Simulation summary

[r²SCAN with half a core hole] amorphous InGaZnO4 cooled from the melt at 3 K/ps, O atom (neighbours Ga at 1.82 Å (which has 4 O), Ga at 1.86 Å (4 O), In at 2.23 Å (6 O)), melt-quench model no. 4, without defects, 1 eV smearing, energy calibration from the experimental ZnO peak position (remark: such values missed their lab check; a learned potential made the glass): E_onset (O K-edge, σ = 0.25 Mb) = 532.18 eV, normalized first moment of the O K-edge XAS spectrum over 528–548 eV = 539.05 eV, O K-edge XANES peak energy (peak 1 of 2) = 535.1 eV, photon energy of O K-edge absorption peak 2 of 2 = 538.3 eV